PBEsol predicts that Sr3Ag2Zn2P4 [P-3m1] has a near-Fermi-level density of states (DOS, window half-width ≈ 0.4 eV) of 0.098 states/eV per atom.
PBEsol+D3(BJ) predicts that a Sn atom occupying a Ga lattice site in BaGa [I4/mmm] (25% Sn doping) (remark: doubtful: the cells may differ in a second way, such as a distortion that only some of them made, so their differences needn't come from the stated change) has a near-Fermi-level density of states (DOS, window half-width ≈ 0.4 eV) of 0.661 states/eV per atom.
PBEsol gives Zr3AlO [Cmcm] a near-Fermi-level density of states (DOS, window half-width ≈ 0.4 eV) of 0.608 states/eV per atom, a VRH shear modulus G of 74.16 GPa, a polycrystalline Young's modulus (Hill) of 190.4 GPa, a ν_VRH of 0.284, a polycrystalline longitudinal elastic wave velocity v_l of 6.271 km s⁻¹ and a S-wave velocity of the polycrystalline material of 3.447 km s⁻¹.
PBEsol predicts that a neutral missing Rh atom in RuRhCo [I4mm] (calculated in a cell of 27 atoms) has a near-Fermi-level density of states (DOS, window half-width ≈ 0.4 eV) of 1.391 states/eV per atom, a spin polarization near the Fermi level of -2.33 % and a max. atomic spin moment m_s of 0.887 μ_B.
HSE12s predicts that Sr2CaGa2Ge2 [Immm] has a near-Fermi-level density of states (DOS, window half-width ≈ 0.4 eV) of 0.255 states/eV per atom.
PBEsol predicts that an Al atom occupying a Co lattice site (site 6 of 7) in Co7Pd2Ni5 [P3m1] (14.3% Al doping) has a near-Fermi-level density of states (DOS, window half-width ≈ 0.4 eV) of 1.286 states/eV per atom, a spin polarization near the Fermi level of -56.91 %, a net magnetic moment of the simulation cell (spin only) of 12.41 μ_B and a max. atomic spin moment m_s of 1.698 μ_B.
r2SCAN+SOC gives neutral interstitial Pt in La3Pt4Ge4 [Immm] (calculated in a cell of 33 atoms) a near-Fermi-level density of states (DOS, window half-width ≈ 0.4 eV) of 0.533 states/eV per atom.
vdW-DF3-opt2 gives HfCr2Al5 [C2/m] a near-Fermi-level density of states (DOS, window half-width ≈ 0.4 eV) of 0.629 states/eV per atom.
AM05 gives Hf6ZrN7 [C2/m] a near-Fermi-level density of states (DOS, window half-width ≈ 0.4 eV) of 0.311 states/eV per atom.
rev-vdW-DF2 gives TiNbI6 [C2/m] a near-Fermi-level density of states (DOS, window half-width ≈ 0.4 eV) of 1.048 states/eV per atom, a spin polarization near the Fermi level of 8.29 % and a max. atomic spin moment m_s of 0.132 μ_B.
HSE12 gives neutral interstitial Pd in La2PdCuGe2 [P-6m2] (calculated in a cell of 24 atoms) a near-Fermi-level density of states (DOS, window half-width ≈ 0.4 eV) of 0.333 states/eV per atom.
PBEsol predicts that a Pb atom occupying a vanadium lattice site (14-fold site) in Ta3NbV6Si6 [Amm2] (16.7% Pb doping) has a near-Fermi-level density of states (DOS, window half-width ≈ 0.4 eV) of 0.719 states/eV per atom.
HSEsol gives Ru6Pt [C2/m] a near-Fermi-level density of states (DOS, window half-width ≈ 0.4 eV) of 0.788 states/eV per atom.
optB88-vdW predicts that Pd5AuIn6 [P2/m] has a near-Fermi-level density of states (DOS, window half-width ≈ 0.4 eV) of 0.311 states/eV per atom.
PBEsol gives Ge2Si3C3 [Pm] a near-Fermi-level density of states (DOS, window half-width ≈ 0.4 eV) of 0.173 states/eV per atom.
PBEsol gives a Bi atom occupying a Cu lattice site in CuZnO2 [P3m1] (11.1% Bi doping) a near-Fermi-level density of states (DOS, window half-width ≈ 0.4 eV) of 0.648 states/eV per atom.
HSE06 predicts that Mn2FeGaC [P2/m] has a near-Fermi-level density of states (DOS, window half-width ≈ 0.4 eV) of 0.257 states/eV per atom, a spin polarization near the Fermi level of -3.20 % and a max. atomic spin moment m_s of 3.408 μ_B.
r2SCAN+SOC gives Pt2Au4GaSn5 [P1] (long dopant–dopant distance) a near-Fermi-level density of states (DOS, window half-width ≈ 0.4 eV) of 0.365 states/eV per atom.
TPSS gives a Fe atom occupying an Al lattice site (next to 8 Al and 4 W) in W4PtCuAl10 [I4/mmm] (10% Fe doping) a near-Fermi-level density of states (DOS, window half-width ≈ 0.4 eV) of 0.552 states/eV per atom, a spin polarization near the Fermi level of -5.38 %, a net magnetic moment of the simulation cell (spin only) of 3.799 μ_B and a max. atomic spin moment m_s of 2.761 μ_B.
mBEEF gives La9In3N2 [P-3m1] a near-Fermi-level density of states (DOS, window half-width ≈ 0.4 eV) of 0.832 states/eV per atom.
HSE06 predicts that a Cd atom occupying a Ga lattice site in InGaSn2 [P4/mmm] (1 of 8 replaced) (remark: doubtful: the cells may differ in a second way, such as a distortion that only some of them made, so their differences needn't come from the stated change) has a near-Fermi-level density of states (DOS, window half-width ≈ 0.4 eV) of 0.428 states/eV per atom.
AM05+SOC gives a Li atom occupying a Ni lattice site in CuAl2-type Ta2Ni (25% Li doping) a near-Fermi-level density of states (DOS, window half-width ≈ 0.4 eV) of 0.986 states/eV per atom.
r2SCAN predicts that the neutral C interstitial in TaRhNi2 [Amm2] (calculated in a cell of 32 atoms) has a near-Fermi-level density of states (DOS, window half-width ≈ 0.4 eV) of 0.493 states/eV per atom.
HSE06 gives a neutral missing Ag atom (site 1 of 3) in BaAg12 [C2/m] (calculated in a cell of 26 atoms) a near-Fermi-level density of states (DOS, window half-width ≈ 0.4 eV) of 0.242 states/eV per atom.